Simulation summary

Crystal	Space group	System	Functional	Result
LaCoPO	P4/nmm	-	r²SCAN	enthalpy of formation -2.1 eV atom⁻¹
Ag2CdSnSe3S	P1	-	r²SCAN	theoretical band gap 0.5 eV
Cs24Pr7AlO24	Cm	-	r2SCAN0	atomic volume 28 Å^3/atom
CuSbSe	Pmn2_1	-	r²SCAN	lowest energy change on exchanging the positions of two dissimilar atoms 0.87 eV
Y2AlH2	Cmcm	-	r²SCAN	shear modulus of elasticity 36 GPa; modulus of elasticity 90 GPa
V2SiO5	Fddd	-	r2SCAN+U	bulk elastic modulus 200 GPa
Ca2SnO4	P4_122	-	HSE06	net magnetization 0.0 μ_B/atom
Y3Mg2Pd3	Cmcm	-	r²SCAN	net magnetization 0.0 μ_B/atom
KPt4Ga4(100) slab	I422	-	RPBE	DFT (RPBE) adsorption energy for C* 3.512 eV; ΔE_CH3* (RPBE) 1.00 eV; relative adsorption energy Ead(C) − Ead(CH3) at the RPBE level 2.52 eV
Ca3BeCo16O32	P1	-	r2SCAN+U	net magnetization 0.0 μ_B/atom
Ag2MgO4	I4_1/a	-	r²SCAN	net magnetization 0.0 μ_B/atom
mullite-type Bi2Al4O9	-	Fe incorporated on the Al sublattice (Fe(Al))	the study of a defect (r2SCAN, against HSE06's band edges)	defect formation energy for a midgap Fermi level, minimized over the allowed atomic chemical potentials 0.44 eV